Calculated properties

| Formula | Space group | System | Functional | Remark | Result |
|---|---|---|---|---|---|
| formation of Al(CH3CH(CH2)CH3)2* and (Cp)* from Al(CH3CH(CH2)CH3)2(Cp)* on NiAl(110) terminated by both Al and Ni atoms | - | - | optB88-vdW//rev-vdW-DF2 | this method puts whole depositions too far uphill | reaction energy (each species adsorbed separately) -0.54 eV |
| ClF3/r-SnO2(110) (clean) | - | adsorbed as the whole molecule, 0.78 per square nanometre | rev-vdW-DF2//r2SCAN+rVV10 | not checked against measurements; depends on the slab's thickness; at best metastable, as a reacted form is lower in r2SCAN+rVV10 | adsorption energy (negative if bound) -0.82 eV |
| w-aluminum nitride | - | aluminum vacancy (VAl), charge 0, spin 3/2, about C3v symmetry, nucleus: Al with 4 N at 1.87 to 1.89 Å, 1.88 Å from the atom with the most spin, mean of 3 alike | HSE | the isotropic part lacks core polarization | principal ²⁷Al hyperfine value (smallest in size) -6.43 MHz; principal ²⁷Al hyperfine value (middle in size) -7.65 MHz; principal ²⁷Al hyperfine value (largest in size) -7.88 MHz |
| step with initial state cyclo[C(CH(CH3)2)CH2CH2CH(CH3)CH2CH2]* and final state cyclo[C(CH(CH3)2)CH2CH2CH(CH3)CH2CH]* + H* on Ru (10-15) | - | - | r2SCAN+rVV10//rev-vdW-DF2 | the same calculation in rev-vdW-DF2 missed its lab check | activation barrier from the adsorbed reactant 0.01 eV |
| clean a-HfO2 | - | etch step CF4(g) → CF3 (on 1 O) + F (on 1 Hf) (CF4 breaking its C-F bond), 1.19 nm² surface cell | transition-state theory on rev-vdW-DF2//r2SCAN+rVV10 | not checked against measurements; one patch of a glass that a learned potential made | log10 of the rate of crossing the barrier in s⁻¹ (from the gas at 1 Torr, per free site, 25 °C) -19.1; log10 of the rate of crossing the barrier in s⁻¹ (from the gas at 1 Torr, per free site, 250 °C) -10.0; log10 of the rate of crossing the barrier in s⁻¹ (from the gas at 1 Torr, per free site, 600 °C) -4.9; log10 of the rate constant of crossing the barrier in s⁻¹ (from the adsorbed state, 25 °C) -13.0; log10 of the rate constant of crossing the barrier in s⁻¹ (from the adsorbed state, 250 °C) -2.2; log10 of the rate constant of crossing the barrier in s⁻¹ (from the adsorbed state, 600 °C) 3.6 |
| Si-O bond scission in Si(CH3)(OH)2-OSiH3 (low-k OSG cluster model) by aqueous HF in the presence of HCl | - | 1 M pre-complexed etchant, +3 explicit H2O, associative route | r2SCAN-D4/SMD//B3LYP-D4 | this method missed its lab check | Gibbs energy of the product complex relative to the separated reactants (25 °C) 0.4 kJ/mol |
| H2O + Ta(O)(OH)2(OTa(O)(OH)2) → 2 Ta(O)(OH)3 (aqueous) | - | undissociated species, c = 1 mol/L, pure H2O as implicit solvent only | PBE0-D3(BJ)/SMD//B3LYP-D4 | checked against only a few measurements | Gibbs energy of reaction at 25 °C 6.6 kJ/mol |
| gas-phase reaction HfCl4(PMe3) → HfCl4 + PMe3 | - | - | a collision-limit estimate on CCSD(T)//PBE0-D3(BJ) | not checked against measurements | log10 of an upper bound on the high-pressure rate constant in s⁻¹ (200 °C) 7.5; log10 of an upper bound on the high-pressure rate constant in s⁻¹ (300 °C) 9.3; log10 of an upper bound on the high-pressure rate constant in s⁻¹ (400 °C) 10.7 |
| β-Si3N4(0001) with 6.0 NH2 and 6.0 NH per nm² | - | C atom (in C2H11AlHfN3; bonded to 3 H and Al; C-Al 2.00 Å) of the adsorbed product of the step Hf-N-H* + AlMe3 → Hf-N-AlMe2* + CH4 (earlier: HfCl4 binds at N-H and loses Cl as HCl, then NH3 replaces the grafted group's Cl with NH2, releasing HCl (three times)), coverage 0.67 per nm² | PBEsol ΔSCF on r2SCAN+rVV10 geometries | not checked against measurements; the product may have lower forms | core-level C 1s binding-energy shift (relative to C bonded to 3 H and Al in gaseous AlMe3) -2.38 eV |
| hexagonal silicon carbide | P6_3mc | polytype 4H, balanced biaxial tensile strain parallel to (0001), thickness free to relax | RPBE | - | mean in-plane true stress (at 24% biaxial strain) 42.0 GPa |
| gas-phase CCl3I fragmenting into CCl2I and atomic chlorine | - | - | ωB97M-V//ωB97X-D3(BJ) | not checked against measurements | bond dissociation energy at 0 K 2.90 eV |
| clean GaN(10-10) | - | reaction Be (adatom) + Ga (top layer) → Be (top layer) + Ga (adatom) (incorporation of an adatom), 1.32 nm² cell | RPBE//r2SCAN+rVV10 | not checked against measurements | incorporation energy (negative if favourable) -2.25 eV |
| Ca-substituted polar orthorhombic HfO2 with Ca on 3.12% of cation sites and 1.56% of the O sites vacant to compensate it | - | film orientation (111), 0% biaxial strain, Hf31CaO63 simulation cell, one quasi-random structure | r2SCAN+rVV10 | - | effective coordination number of Ca 5.9; mean bond length of Ca 2.293 Å; effective coordination number of Hf 6.7; mean bond length of Hf 2.129 Å; effective coordination number of O 3.4; mean bond length of O 2.130 Å |
| pristine tungsten (110) substrate | - | N atom (bonded to 2 H and C, and to W of the surface) of intact adsorbed aniline, surface concentration Γ = 0.88 nm⁻² | r2SCAN ΔSCF on r2SCAN+rVV10 geometries | its lab check passed, but had no case like this | core-level N 1s binding energy (from the Fermi level, calibrated to one measured line) 400.54 eV |
| bilayer of a-Al2O3 on top of a-Si3N4 | - | mean line of the regular N atoms inside the amorphous Si3N4 in a stack | PBEsol on HSE06 geometries | one small model of the interface | standard deviation over atoms of the initial-state N 1s shift 0.52 eV |
| α-gallium nitride | - | cobalt-on-gallium substitution (CoGa), M_tot = 4 μ_B at q = 0, M_tot = 3 μ_B at q = -1 | r²SCAN | such values missed their lab check | relaxation energy (charge 0, from the geometry of charge -1) 0.42 eV; Huang Rhys factor (charge 0, from the geometry of charge -1) 6.2; effective phonon energy (charge 0, along the 0/-1 configuration coordinate) 60 meV; relaxation energy (charge -1, from the geometry of charge 0) 0.42 eV; Huang Rhys factor (charge -1, from the geometry of charge 0) 6.3; effective phonon energy (charge -1, along the 0/-1 configuration coordinate) 59 meV |